PbMnIn2Br6 (P21/c) | r2SCAN+U+rVV10 | lead 6s occupation number per atom: 2.0 | DOS-weighted average of E − E_VBM over occupied Pb 6s states: -7.24 eV | lead 6p occupation number per atom: 1.4 | manganese 3d occupation number per atom: 5.2 | DOS-weighted average of E − E_VBM over occupied Mn 3d states: -3.95 eV | indium 5s occupation number per atom: 2.0
CePt₄P₂ (Pnma, no. 62) | r2SCAN | phosphorus 3p occupation number per atom: 3.5 | phosphorus 3p band centre (filled states only, Fermi level at zero): -5.44 eV
Ca₂NiIr₄Ge₃ (P-4m2, no. 115) | r2SCAN | nickel 3d occupation number per atom: 8.8 | nickel 3d band centre (filled states only, Fermi level at zero): -1.83 eV | iridium 5d occupation number per atom: 8.2 | iridium 5d band centre (filled states only, Fermi level at zero): -2.90 eV | germanium 4s occupation number per atom: 1.5 | germanium 4s band centre (filled states only, Fermi level at zero): -9.59 eV
BaPdSi₄ (C2/m, no. 12) | r2SCAN | barium 5p occupation number per atom: 5.9 | barium 5p band centre (filled states only, Fermi level at zero): -13.54 eV | palladium 4d occupation number per atom: 9.3 | palladium 4d band centre (filled states only, Fermi level at zero): -3.94 eV | silicon 3p occupation number per atom: 2.9 | silicon 3p band centre (filled states only, Fermi level at zero): -3.97 eV